Within r²SCAN, an O atom (bonded to 3 Ga and 1 Zn; to 3 Ga without the defect; 2.14 Å from the defect) at an O vacancy (charge +2; the missing O was bonded to 2 Ga and 1 Zn; nearest metals Ga at 1.9 Å, Ga at 2.2 Å, Zn at 2.5 Å, Ga at 3.4 Å and Ga at 3.5 Å) in a-Ga-Zn-O (cation ratio Ga:Zn = 2:1) (remark: not checked against measurements; a learned potential made the glass; without the cell's charged background, about 0.2 eV higher per unit of positive charge; with the core hole its sign may differ) is found to have an initial-state O 1s binding-energy shift (relative to its element's mean in the defect-free film) of 0.26 eV and an initial-state O 1s binding-energy shift (relative to the same atom without the defect) of 0.08 eV.

Within PBEsol on rescaled r²SCAN geometries, a freestanding [111]-oriented nanowire, 1.32 nm in diameter, of Co1 Si1 [P2_13] (98 atoms per unit cell, composition Co49Si49) (remark: this method missed its lab check on elements' work functions) is found to have a work function of 4.72 eV.

Within PBEsol on r²SCAN geometries, Rh dissolved in N1 V2 [P-31m] (element-rich limits at μi = μi(pure element) or where a vacancy formation energy reaches zero, other compounds neglected) (remark: the same calculation in r2SCAN missed its lab check) is found to have an equilibrium activation energy of diffusion by V vacancies, from its most stable site (V-rich) of 5.37 eV and an equilibrium activation energy of diffusion by V vacancies, from its most stable site (N-rich) of 3.69 eV.

Within r²SCAN, Y substituting for Hf (Y_Hf) in Hf1 O2 [P4_2/nmc] is found to have a displacement of the Y atom from the lattice site (charge +1) of 0.10 Å.

Si self-diffusion in bulk diamond-cubic Si (defect charge 0) was studied in DD-PBE0 (remark: not checked against measurements; not relaxed in its magnetic state), where its formation energy of the Si vacancy equals 3.92 eV.

The vacancy–Al complex (Vac_O–Al_Si) in O4 Si1 Zr1 [I4_1/amd] (charge +2, spin 1/2, about C1 symmetry, nucleus: Si with 4 O at 1.61 to 1.68 Å, 3.31 Å from the atom with the most spin) was studied in r²SCAN on HSE06 geometries, where its net spin on the atom (in its Voronoi cell) equals 0.000 electrons.

The C–B complex (C_Si–B_Si) in beta-Si3N4 [P6_3/m] (net magnetization 0 μB (q = -1), 1 μB (q = -2)) was studied in HSE06 (remark: the pair isn't bound at some charges; such values missed their lab check), where its relaxation energy (charge -1, from the geometry of charge -2) equals 1.24 eV, its Huang Rhys factor (charge -1, from the geometry of charge -2) equals 18, its effective phonon energy (charge -1, along the -1/-2 configuration coordinate) equals 64 meV, its effective phonon energy (charge -2, along the -1/-2 configuration coordinate) equals 43 meV and its emission width at 0 K (hole capture at charge -2) equals 0.44 eV.

Within B2GP-PLYP-D3(BJ)//ωB97X-D3(BJ), gaseous Co(acac)(C2H4)⁺ (quartet, cation of: (acetylacetonato)(ethylene)cobalt) is found to have an electronic energy of the doublet relative to the quartet of 0.67 eV.